Calculated properties

rubidium bismuth telluride (RbBiTe2) [#194], neutral vacant Bi site, 32-atom cell / PBEsol / mean outward shift of the defect site's first shell of neighbours -0.050 Å / largest shift of a host atom 0.057 Å
Ga3PAs2 [#44], neutral P antisite on the Ga site (next to 3 As and 1 P), 30-atom cell / PBEsol / mean outward shift of the defect site's first shell of neighbours 0.048 Å / largest shift of a host atom 0.084 Å
ordered Ga0.5Al0.5N [#123], neutral vacant Ga site, under +0.8% of biaxial strain in the (001) plane, 32-atom cell / PBEsol / mean outward shift of the defect site's first shell of neighbours 0.089 Å / largest shift of a host atom 0.101 Å
C16 Zr2Ni, neutral vacant Ni site, 24-atom cell / PBE / mean outward shift of the defect site's first shell of neighbours 0.004 Å / largest shift of a host atom 0.072 Å
ordered Hf0.25Zr0.75O2 [#25], neutral Hf antisite on the Zr site (site 1 of 2), 24-atom cell / PBEsol / mean outward shift of the defect site's first shell of neighbours -0.016 Å / largest shift of a host atom 0.017 Å
SiO2 [#1], neutral vacant O site (site 1 of 8), 24-atom cell / PBEsol / mean outward shift of the defect site's first shell of neighbours -0.158 Å / largest shift of a host atom 0.291 Å
BiSb3Te6 [#8], neutral vacant Sb site (site 2 of 3), 30-atom cell / r2SCAN+D3(BJ) / mean outward shift of the defect site's first shell of neighbours -0.007 Å / largest shift of a host atom 0.122 Å
ordered Hf0.5Zr0.5S2 [#164], neutral vacant Zr site, 36-atom cell / PBE+D3(BJ) / mean outward shift of the defect site's first shell of neighbours -0.264 Å / largest shift of a host atom 1.034 Å
C15 ZrZn2 [#227], neutral vacant Zn site, 24-atom cell / PBEsol / mean outward shift of the defect site's first shell of neighbours -0.062 Å / largest shift of a host atom 0.064 Å
TaSiC2 [R3m], neutral Ta vacancy, 28-atom cell / PBEsol / mean outward shift of the defect site's first shell of neighbours 0.074 Å / largest shift of a host atom 0.078 Å
BaMo6S8 [R-3], neutral Mo vacancy, 30-atom cell / r2SCAN / mean outward shift of the defect site's first shell of neighbours -0.014 Å / largest shift of a host atom 0.152 Å
zirconium niobium fluoride (ZrNbF6) [#225], neutral Zr antisite on the Nb site, 32-atom cell / PBE / mean outward shift of the defect site's first shell of neighbours -0.017 Å / largest shift of a host atom 0.017 Å
zinc-blende GaAs [F-43m], neutral As-on-Ga antisite, 32-atom cell / PBEsol / mean outward shift of the defect site's first shell of neighbours 0.120 Å / largest shift of a host atom 0.120 Å
ordered Mg0.25Zn0.75O [#221], neutral vacant O site (next to 2 Mg and 4 Zn), 32-atom cell / PBE / mean outward shift of the defect site's first shell of neighbours -0.050 Å / largest shift of a host atom 0.127 Å
magnesium cadmium zinc oxide (Mg4CdZnO6) [#164], neutral Zn antisite on the Cd site, 48-atom cell / PBEsol / mean outward shift of the defect site's first shell of neighbours -0.101 Å / largest shift of a host atom 0.102 Å
NbMoS4 [P-3m1], neutral Nb vacancy, 36-atom cell / PBE+D3(BJ) / mean outward shift of the defect site's first shell of neighbours -0.049 Å / largest shift of a host atom 0.064 Å